[r²SCAN] Ca2RuPtN (P4/mmm): volume = 17.9 Å³/atom
[r²SCAN+U+rVV10] Cl6 Sr1 Tl2 V1 (R3̄): formation energy = -1.78 eV/atom